Simulation summary

According to DFT (r2SCAN), orthorhombic BaLaAg5Al5 (No. 47) has an average Bader charge of Ba of 1.17 e, an average Bader charge of La of 1.51 e, an average Bader charge of Ag of -0.96 e and an average Bader charge of Al of 0.43 e.